Calculated properties

Compound & Symmetry & Method & Result \\
\hline
Na$_3$Y$_3$NpS$_8$ & R$\bar{3}$m & r2SCAN & electron density-of-states effective mass 7.8 m0; effective DOS N$_c$ (T = 300 K) 5.5e+20 cm^-3; energy difference from the first conduction band to the next with the same spin 0.02 eV; m$_h$ 13 m0; hole DOS effective mass 9.0 m0; N$_v$ at 300 K 6.8e+20 cm^-3 \\
Ag$_6$TeF$_{12}$ & R$\bar{3}$ & r2SCAN & electric field gradient (EFG) V$_{zz}$ at silver nuclei 2.14 ×10²¹ V/m²; EFG asymmetry parameter η at the Ag site 0.87; electric field gradient (EFG) V$_{zz}$ at tellurium nuclei 1.17 ×10²¹ V/m²; EFG asymmetry parameter η at the Te site 0.00 \\